DFT results

Task: estimate the r²SCAN+rVV10, from the optical spectrum result for As2CuSc (space group P4/nmm, No. 129).
Answer: plasma frequency ωp of the free electrons 5.18 eV

Task: estimate the DD-r²SCANH with spin-orbit coupling result for CaISbSe2 (space group C2/m, No. 12).
Answer: lowest direct band-to-band transition energy minus band gap in DD-r2SCANH 0.04 eV

Task: estimate the r2SCAN result for KLiO3Se (space group Cc, No. 9).
Answer: V/N 17.1 Å3/atom

Task: estimate the r2SCAN result for Br4CaTe2Y2 (space group C2/m, No. 12).
Answer: formation energy from the elements -2.02 eV/atom

Q: What does r²SCAN+rVV10 give for K2Cu3S3 (space group P-62m)?
A: The V/N is 23.4 Å3/atom.

Task: estimate the r²SCAN+rVV10 result for K2Li2Be3F10 (space group P21212).
Answer: formation energy from the elements -3.35 eV/atom

Task: estimate the r²SCAN+rVV10 result for Cl2NbS2 (space group C2/c, No. 15).
Answer: formation energy from the elements -1.28 eV/atom

Q: What does Boltzmann equation in PET-MAD, on a structure that the potential relaxed and DFT didn't give for Li3Mg2O6Sb (space group C2/m, No. 12) (temperature: 300)?
A: The fractional contribution of the wave-like channel to κph at T = 300 K from the BTE using a machine-learning potential (MLP) is 15 %, the proportion of heat-carrying phonon scattering due to 4-phonon interactions at 300 K (Peierls-Boltzmann equation, machine-learning force field) is 14 % and the mean free path above which phonons carry half of the heat at 300 K (Boltzmann transport, machine-learned potential) is 13.9 nm.

Q: What does r²SCAN+rVV10 give for PbGeO3 (space group R-3)?
A: The me* is 0.92 m_0.

Q: What does r2SCAN give for CaPt2B (space group P6222)?
A: The formation energy from the elements is -0.87 eV/atom.

Q: What does r2SCAN give for F6Hg2Si (space group P3m1, No. 156)?
A: The ρ_calc is 5.64 g/cm^3 and the cohesive energy is 3.66 eV/atom.

Q: What does r2SCAN give for HfOsSi (space group Pnma, No. 62)?
A: The formation energy from the elements is -0.90 eV/atom.